Computed values

Task: estimate the r2SCAN+rVV10 result for Rb5OBr in C2/c.
Answer: mean Bader charge (Rb) 0.54 e, mean Bader charge (O) -1.52 e and mean Bader charge (Br) -0.93 e

Task: estimate the r2SCAN+U result for tetragonal CaCuMg6O8 in No. 123.
Answer: mean Bader charge (Ca) 1.48 e, mean Bader charge (Cu) 1.10 e, mean Bader charge (Mg) 1.75 e and mean Bader charge (O) -1.63 e

Q: What does DFT (r2SCAN) give for triclinic B2Mg2O5 in No. 1?
A: The mean Bader charge (Mg) is 1.77 e, the mean Bader charge (B) is 2.43 e and the mean Bader charge (O) is -1.68 e.

Task: estimate the r2SCAN+U result for PbCr3(BO3)4 in R32.
Answer: mean Bader charge (Pb) 1.68 e, mean Bader charge (Cr) 1.98 e, mean Bader charge (B) 2.42 e and mean Bader charge (O) -1.44 e